Calculations on a Ti atom occupying a Cr lattice site (Ti_Cr) in CrCuGe2O6 (space group R3) (1/4 substitution) with LDA+U yield a net spin magnetization integrated over the cell of 10 μB and a max. atomic spin moment ms of 3.146 μB.

Calculations on a neutral vacant C site (Va_C) (3-fold site) in C2NbSi (space group R3m) (28 atoms per supercell) with DFT-PBE yield a mean radial shift ⟨Δr⟩ of the defect's first neighbours (negative if inward) of 0.007 Å and a maximum atomic displacement in the host lattice of 0.352 Å.